tetragonal AlCu₃S₄ in No. 121 by hybrid DFT (HSE06) (remark: without LO-TO splitting) -> ω_max(Γ) 426 cm⁻¹
tetragonal Ag₂ScSi₂ in No. 139, same cell size and shape as EuAg₂Si₂ by DFT (PBEsol) (remark: without LO-TO splitting) -> ω_max(Γ) 483 cm⁻¹